First-principles data

According to HISS, InGaAlSb3 (space group Pmm2) has a calculated VBM–CBM gap of 1.2 eV.